formula & system & functional & remark & net number of Si atoms deposited per unit area per cycle at 400 °C [atoms/nm²] & net number of Ti atoms deposited per unit area per cycle at 400 °C [atoms/nm²] \\
\hline
thermal ALD of TiSi2 on Si-terminated C49-TiSi2(021) (axes a < c < b) from Ti(N(CH3)2)3Cp, then SiCl4, then H2 & doses: 10 Pa for 2 s then 100 Pa for 10 s then 100 Pa for 10 s, with 5 s purges & a mean-field microkinetic model on r2SCAN+rVV10//rev-vdW-DF2 (worse than guessing on published processes) & this model missed its lab check; the model has no sink for the precursor's carbon, so any that stays limits growth; no growth of TiSi2, with solid TiN favoured; that may be false, as this functional puts deposition too far uphill & 0.00 & 0.00 \\